| Compound | Space group | System | Theory | Remark | Result |
|---|---|---|---|---|---|
| In$_{5}$As$_{2}$Sb$_{3}$ | C2/m | (110) slab, 7.8 Å slab | LDA | - | work function φ 4.4 eV |
| BaLaAgS3 | Cmcm | Br substituting for S (5-fold site), 1 in 18 | TM | doubtful: it includes the strain energy of another functional's geometry | ΔE$_{sub}$ 0.6 eV |
| LiBa$_{2}$Sr$_{2}$Bi$_{3}$O$_{12}$ | Fmmm | - | MACE-MPA-0+D3(BJ) (machine-learned potential) | doubtful: the cell and its end members may not have kept one structure | ΔH$_{mix}$ relative to LiBa$_{4}$Bi$_{3}$O$_{12}$ (Im-3m) and LiSr$_{4}$Bi$_{3}$O$_{12}$ (Im-3m) -0.885 meV atom⁻¹ |
| Nb$_{3}$Si$_{2}$ | P4/mbm | substitutional bismuth impurity at the silicon site (BiSi), 1 out of 12 | rev-vdW-DF2 | doubtful: it includes the strain energy of another functional's geometry | ΔE$_{sub}$ 4.1 eV |